| compound | symmetry | case | functional | remark | result |
|---|---|---|---|---|---|
| CuPt-ordered In$_{2}$AsSb | - | biaxial ε$_{∥}$ = +1.5%, (10$\bar{1}$0) plane | PBEsol | doubtful | density of states within about 0.2 eV of the Fermi level 0.039 states/eV per atom |
| Mg$_{2}$PtPb | P6$_{3}$/mmc | - | WC | - | density of states within about 0.2 eV of the Fermi level 0.204 states/eV per atom |
| TaTiSi$_{4}$ | F222 | with the lattice vectors of ZrTiSi$_{4}$ | PBE | - | density of states within about 0.2 eV of the Fermi level 0.289 states/eV per atom |
| hexagonal Ni$_{2}$In | - | at 6 GPa | LDA | doubtful | density of states within about 0.2 eV of the Fermi level 0.621 states/eV per atom |
| Mg$_{2}$YCP | P4mm | - | PBEsol | - | density of states within about 0.2 eV of the Fermi level 0.110 states/eV per atom |
| TaNbN$_{2}$ | P$\bar{6}$m2 | - | LDA | doubtful | density of states within about 0.2 eV of the Fermi level 0.086 states/eV per atom |
| IrO$_{2}$ | - | freestanding sheet, +0.5% in-plane biaxial strain | vdW-DF | - | density of states within about 0.2 eV of the Fermi level 0.912 states/eV per atom; energy relative to the unstrained cell 1.008 meV/atom; mean in-plane stress, positive in tension 0.939 N/m |
| PdAu$_{2}$In | P3m1 | at 8 GPa | LDA | - | density of states within about 0.2 eV of the Fermi level 0.362 states/eV per atom; mean Fermi velocity 7.563 10⁵ m/s |
| Nb3VC4 | Pm-3m | - | WC | - | density of states within about 0.2 eV of the Fermi level 0.446 states/eV per atom |
| Hg2STe | P4/nmm | at 3 GPa | r²SCAN+rVV10 | - | density of states within about 0.2 eV of the Fermi level 0.463 states/eV per atom |
| NbZrO$_{4}$ | P4/mmm | - | PBEsol | - | density of states within about 0.2 eV of the Fermi level 0.715 states/eV per atom |
| In5Sb4As | R3m | - | LDA | doubtful | density of states within about 0.2 eV of the Fermi level 0.033 states/eV per atom |
| La$_{2}$MnHfO$_{6}$ | P4/mmm | at 3 GPa | PBEsol | - | density of states within about 0.2 eV of the Fermi level 0.374 states/eV per atom; spin polarisation near the Fermi level -50.60 %; largest spin moment on one atom 2.246 μB |
| GeGa$_{2}$Te$_{4}$ | I$\bar{4}$m2 | - | LDA | - | density of states within about 0.2 eV of the Fermi level 0.552 states/eV per atom |
| SrCaRuO$_{4}$ | I4mm | - | r2SCAN | - | density of states within about 0.2 eV of the Fermi level 0.447 states/eV per atom |
| WN | P63mc | - | RPBE | - | density of states within about 0.2 eV of the Fermi level 0.715 states/eV per atom |
| NiAs-type MoN | - | uniaxial strain ε = +0.5% along [0001] | WC | - | density of states within about 0.2 eV of the Fermi level 0.810 states/eV per atom; mean Fermi velocity 3.587 10⁵ m/s |
| L21 NbRu$_{2}$Al | - | at 4.5 GPa | PBE | - | density of states within about 0.2 eV of the Fermi level 0.080 states/eV per atom |
| GaAl$_{2}$ | C2/c | - | PBEsol | - | density of states within about 0.2 eV of the Fermi level 0.380 states/eV per atom |
| TiTa | Cmmm | uniaxial strain ε = -1.5% along [100] | PBE | - | density of states within about 0.2 eV of the Fermi level 1.679 states/eV per atom; mean Fermi velocity 3.667 10⁵ m/s |
| CsZrCl$_{3}$ | P6$_{3}$/mmc | - | PBE | - | density of states within about 0.2 eV of the Fermi level 0.451 states/eV per atom |
| NiNbS$_{4}$ | P$\bar{6}$m2 | biaxial ε$_{∥}$ = +1.2%, (0001) plane | PBE+D3(BJ) | - | density of states within about 0.2 eV of the Fermi level 0.532 states/eV per atom; energy relative to the unstrained cell 2.970 meV/atom; mean in-plane stress, positive in tension 2.449 GPa |
| NiIn$_{2}$SnO$_{6}$ | P$\bar{6}$m2 | (0001)-plane biaxial strain: +3.6%, cell clamped out of plane | LDA+U | doubtful: the k-mesh, or the interpolation on it, may be too coarse | density of states within about 0.2 eV of the Fermi level 0.123 states/eV per atom |
| EuMg$_{2}$Bi$_{2}$ | P$\bar{3}$m1 | biaxial ε$_{∥}$ = +0.8%, (0001) plane | LDA | - | density of states within about 0.2 eV of the Fermi level 0.722 states/eV per atom; spin polarisation near the Fermi level 96.91 %; largest spin moment on one atom 6.823 μB |